According to r2SCAN+rVV10, orthorhombic HfMg3Ni3Zr2 in Amm2 has an E_f of -0.16 eV/atom.
At the PBEsol+DMFT level, Al incorporated on the Sn sublattice in cubic LiNbOsSn in F-43m (25% Al substitution) shows a highest long-lived on-site d-electron moment in the paramagnetic (PM) phase of 0.053 Bohr magnetons and a maximum instantaneous local moment of a d shell of 1.710 Bohr magnetons.
According to DFT (PBEsol), Ti3TaCoAl5 in P4mm has a wavenumber of the lowest-lying optical phonon at the Brillouin zone centre (negative if imaginary) of 67.95 cm^-1.
At the DFT (PBEsol) level, the (1 1 0) cubic GeMnRhTi surface in F-43m (film 8.4 angstroms in thickness) shows a work function φ of 4.45 eV.